Computed values

According to r²SCAN+rVV10//rev-vdW-DF2, the reaction Cu(hfac)(vtms)(g) + 3 [Al(CH3)2Cl]2(g) → CuAl2(s) + Al(hfac)(CH3)2(g) + 3 Al(CH3)Cl2(g) + vtms(g) + 7/3 CH3CCH(g) + 35/6 H2(g) (hfac: hexafluoroacetylacetonate, vtms: vinyltrimethylsilane, SiC5H12) (remark: this method missed its lab check, putting depositions too far uphill) has a ΔE_el for the reaction of 9.64 eV, a free energy of reaction, ΔG_r, at 200 °C and a partial pressure of 1 bar for each gas of 2.62 eV, a free energy of reaction, ΔG_r, at 300 °C and a partial pressure of 1 bar for each gas of 1.41 eV and a free energy of reaction, ΔG_r, at 400 °C and a partial pressure of 1 bar for each gas of 0.20 eV.

At the DD-PBE0 on HSE06 geometries level, a germanium–carbon defect pair (Ge_Si–C_i) in diamond cubic silicon (#227) (charge +1, spin 1/2, about Cs symmetry, nucleus: Si with 1 C at 1.85 Å, 2 Si at 2.34 Å and 1 Ge at 2.50 Å, 1.85 Å from the atom with the most spin) (remark: sensitive to the k-mesh; rough, as it's sensitive to the k-mesh; the isotropic part lacks core polarization) shows a ²⁹Si Fermi contact term of 25.1 MHz and a ²⁹Si anisotropic hyperfine parameter b (with A∥ = a + 2b) of 0.14 MHz.

At the rev-vdW-DF2 level, BBr* + H* → HBr* + B* on Mo(321) (remark: not checked against measurements) shows a Δ_rE for separately adsorbed species of 1.74 eV.

According to r²SCAN-D4//ωB97X-D3(BJ), the gas-phase dissociative electron attachment e⁻ + ZrHF2 → ZrHF + F⁻ (remark: not checked against measurements) has a thermochemical threshold E_th(0 K) of 3.60 eV.

At the LAK on r²SCAN geometries level, an O atom (bonded to 3 In; 2.94 Å from the defect) at an O vacancy (charge 0; the missing O was bonded to 4 In; nearest metals In at 1.6 Å, In at 2.0 Å, In at 2.2 Å, In at 2.6 Å and Ga at 3.7 Å) in a-InGaZnO (In:Ga:Zn = 4:1:1) (remark: such values missed their lab check; a learned potential made the glass; it may ionize in a larger cell) shows a nuclear quadrupole coupling constant C_Q of ¹⁷O of 4.40 MHz.

According to optB88-vdW//rev-vdW-DF2, the reaction cyclo[CH(SiCl2)CHCHCHCH]* → (Cp)* + SiCl2* on Ru/Si-terminated CsCl-type RuSi(110) (remark: the same calculation in rev-vdW-DF2 missed its lab check) has an intrinsic activation energy of the surface step, from the adsorbed reactant of 0.95 eV.

At the B2GP-PLYP-D3(BJ)//ωB97X-D3(BJ) level, the gas-phase dissociation MoCp2(OMe)2 → MoCp2(OMe) + OCH3 (remark: not checked against measurements) shows a bond dissociation energy at 0 K of 2.54 eV.

According to r²SCAN-D4/SMD//B3LYP-D4, Si-Si bond oxidation by H2SO5 in water (silicon cluster model Si(SiH3)2(OH)-SiH3) (3 further explicit waters, etchant at 1 mol/L, its parts already together, an alternative to the lowest path found, one-step oxidation) (remark: this method missed its lab check) has a largest free energy barrier at 25 °C measured from the reactants or any preceding minimum of 63.2 kJ mol⁻¹.